- tetragonal BaPtSc (space group P4/nmm): r²SCAN+rVV10 barium electric field gradient (V$_{zz}$) 2.25 ×10²¹ V/m², EFG asymmetry parameter η at the Ba site 0.00, Ba quadrupolar coupling magnitude 12.9 MHz, highest Ba NQR frequency 6.43 MHz, scandium electric field gradient (V$_{zz}$) 1.57 ×10²¹ V/m², EFG asymmetry parameter η at the Sc site 0.00
- ScAlTe3 (space group Ama2): r²SCAN+rVV10 scandium electric field gradient (V$_{zz}$) -1.06 ×10²¹ V/m², EFG asymmetry parameter η at the Sc site 0.82, Sc quadrupolar coupling magnitude 5.62 MHz, highest Sc NQR frequency 1.12 MHz, aluminum electric field gradient (V$_{zz}$) -0.67 ×10²¹ V/m², EFG asymmetry parameter η at the Al site 0.51
- Zr2FeZn (space group P4/mmm): DFT-r2SCAN zirconium electric field gradient (V$_{zz}$) 4.64 ×10²¹ V/m², EFG asymmetry parameter η at the Zr site 0.38, Zr quadrupolar coupling magnitude 19.8 MHz, highest Zr NQR frequency 5.77 MHz, iron electric field gradient (V$_{zz}$) -0.22 ×10²¹ V/m², EFG asymmetry parameter η at the Fe site 0.00
- cubic CuPt$_{7}$ (space group Fm$\bar{3}$m): DFT-r2SCAN copper electric field gradient (V$_{zz}$) 0.00 ×10²¹ V/m²
- orthorhombic Fe$_{2}$Mg$_{3}$Sc$_{2}$ (space group Cmmm): DFT-r2SCAN scandium electric field gradient (V$_{zz}$) -1.90 ×10²¹ V/m², EFG asymmetry parameter η at the Sc site 0.96, Sc quadrupolar coupling magnitude 10.1 MHz, highest Sc NQR frequency 1.95 MHz, iron electric field gradient (V$_{zz}$) 6.34 ×10²¹ V/m², EFG asymmetry parameter η at the Fe site 0.29
- rhombohedral Ag$_{4}$CaP$_{2}$ (space group R$\bar{3}$m): DFT-r2SCAN calcium electric field gradient (V$_{zz}$) -0.01 ×10²¹ V/m², phosphorus electric field gradient (V$_{zz}$) 0.81 ×10²¹ V/m², EFG asymmetry parameter η at the P site 0.00
- orthorhombic MnRhSi (space group Pnma): DFT-r2SCAN silicon electric field gradient (V$_{zz}$) 2.69 ×10²¹ V/m², EFG asymmetry parameter η at the Si site 0.43
- Y5Te2 (space group C2/c): r²SCAN+rVV10 tellurium electric field gradient (V$_{zz}$) 5.14 ×10²¹ V/m², EFG asymmetry parameter η at the Te site 0.91
- Ba4SnSb (space group I41/amd): DFT-r2SCAN antimony electric field gradient (V$_{zz}$) -0.36 ×10²¹ V/m², EFG asymmetry parameter η at the Sb site 0.00, Sb quadrupolar coupling magnitude 4.79 MHz, highest Sb NQR frequency 1.44 MHz
- monoclinic CrNaO$_{4}$Sr (space group P2$_{1}$/m): r²SCAN+U sodium electric field gradient (V$_{zz}$) -1.05 ×10²¹ V/m², EFG asymmetry parameter η at the Na site 0.73, Na quadrupolar coupling magnitude 2.65 MHz, highest Na NQR frequency 1.44 MHz, strontium electric field gradient (V$_{zz}$) -6.18 ×10²¹ V/m², EFG asymmetry parameter η at the Sr site 0.99
- Ba2Mg6PdGa (space group R-3m): DFT-r2SCAN barium electric field gradient (V$_{zz}$) -6.46 ×10²¹ V/m², EFG asymmetry parameter η at the Ba site 0.00, Ba quadrupolar coupling magnitude 36.8 MHz, highest Ba NQR frequency 18.4 MHz, magnesium electric field gradient (V$_{zz}$) -2.25 ×10²¹ V/m², EFG asymmetry parameter η at the Mg site 0.04
- rhombohedral CaIr$_{3}$Si$_{7}$ (space group R$\bar{3}$c): DFT-r2SCAN calcium electric field gradient (V$_{zz}$) 1.84 ×10²¹ V/m², EFG asymmetry parameter η at the Ca site 0.00, Ca quadrupolar coupling magnitude 1.82 MHz, highest Ca NQR frequency 0.389 MHz